Calculated properties

ZrTiSe4 (space group P-1, triclinic) by AM05 (remark: doubtful: it includes the strain energy of another functional's geometry) => ΔH_mix relative to ZrSe2 (P21/m) and TiSe2 (P21/m) 11.65 meV atom⁻¹